Computed values

- SrPtSi in P213, neutral Pt vacancy, Pt-rich: DFT (r2SCAN) unrelaxed formation energy 3.63 eV, change of net moment 0.0 μB
- BaSr3O4 in Cmmm, neutral vacancy on the strontium sublattice, 4f site (0.25, 0.25, 0.5), under Sr-rich conditions: DFT (r2SCAN) unrelaxed formation energy 9.37 eV
- Sc2GeO5 in C2/c, neutral vacancy on the oxygen sublattice, 8f site at (0.03, 0.31, 0.55), O-rich conditions: DFT (r2SCAN) unrelaxed formation energy 5.07 eV, change of net moment 0.0 μB
- Y4RuCu3 in P4/mmm, neutral vacancy on the yttrium sublattice, 2g position, fractional coordinates 0, 0, 0.37, Y-rich chemical potential: DFT (r2SCAN) unrelaxed formation energy 2.69 eV, change of net moment 0.0 μB
- Cr2GaC in P63/mmc, neutral Cr vacancy, Cr-rich: DFT (r2SCAN) unrelaxed formation energy 2.56 eV, change of net moment 2.6 μB
- La4Pt2Ag5 in P2/m, neutral vacancy on the platinum sublattice, Pt-rich growth conditions: DFT (r2SCAN) unrelaxed formation energy 2.51 eV, change of net moment 0.0 μB
- M-Nb2O5, neutral vacancy on the oxygen sublattice, Wyck. 8h, x/a = 0.07, y/b = 0.07, z/c = 0, O-rich chemical potentials: DFT (r2SCAN) unrelaxed formation energy 5.80 eV, change of net moment 0.0 μB
- Y2Ge2O7 in P43212, neutral O vacancy, site 4a at 0.2 0.2 0, O-rich: DFT (r2SCAN) unrelaxed formation energy 4.52 eV, change of net moment 0.0 μB
- Zn2GeSiP4 in I-4, neutral vacancy on the zinc sublattice, Wyckoff 2a, (x, y, z) = (0, 0, 0), Zn-rich chemical potentials: DFT (r2SCAN) unrelaxed formation energy 3.71 eV, change of net moment 0.0 μB
- LaPtGa in Pnma, neutral vacancy on the platinum sublattice, Pt-rich growth conditions: DFT (r2SCAN) unrelaxed formation energy 2.98 eV, change of net moment 0.0 μB
- Ca(PF6)F in P-1, neutral F vacancy, site 2i at 0.43 0.57 0.31, F-rich: DFT (r2SCAN) unrelaxed formation energy 5.29 eV, change of net moment 1 μB
- eta-MgZn2 in P63/mmc, neutral vacancy on the zinc sublattice, Wyck. 6h, x/a = 0.83, y/b = 0.66, z/c = 0.25, Zn-rich chemical potentials: DFT (r2SCAN) unrelaxed formation energy 0.75 eV
- M-type GdTaO4, neutral vacancy on the oxygen sublattice, 8f site at (0.24, 0.47, 0.21), O-rich conditions: DFT (r2SCAN) unrelaxed formation energy 6.44 eV, change of net moment 0.0 μB
- Bi2(CO3)3 in I213, neutral vacancy on the oxygen sublattice, 24c position, (x, y, z) = (0.0, 0.13, 0.27), oxygen-rich environment: DFT (r2SCAN) unrelaxed formation energy 4.71 eV, change of net moment 0.0 μB
- BaZnO2 in P3121, neutral vacancy on the barium sublattice, Ba-rich growth conditions: DFT (r2SCAN) unrelaxed formation energy 9.30 eV, change of net moment 1.8 μB
- Bi12SnO20 in I23, neutral vacancy on the bismuth sublattice, Bi-rich growth conditions: DFT (r2SCAN) unrelaxed formation energy 8.37 eV, change of net moment 1 μB